DFT results

* Y2C electride in R-3m: GGA-PBE formation energy from the elements -0.36 eV/atom
* FeB(001) surface in No. 62, 7.9 Å thin film: SevenNet-0 (machine-learned potential) γ_surf 2.39 J m⁻²